At the HSE06 level, orthorhombic La$_2$Y$_2$Hf$_3$ (Amm2) shows a calculated band gap of 0.0 eV.
According to vdW-DF3-opt2, the trigonal Y$_2$ZrN$_3$(10$\bar{1}$0) surface (P$\bar{3}$m1) (5.8 Å slab) has a calculated band gap of 0.0 eV.